First-principles data

Q: What does SevenNet-l3i5 (machine-learned potential) give for trigonal Mn$_3$MoGe$_2$C$_2$ (No. 156)?
A: The bulk modulus B is 168 GPa.

Q: What does SevenNet-0 (machine-learned potential) give for tetragonal NbTlBa$_2$O$_6$ (No. 87)?
A: The bulk modulus B is 117 GPa.

Task: estimate the DFT (r2SCAN) result for Ag2GaAlS4 (I-4).
Answer: average electron effective mass 0.22 mₑ

Task: estimate the DFT (PBEsol) result for tetragonal HgNi$_2$FeN (No. 123).
Answer: formation energy from the elements -0.07 eV/atom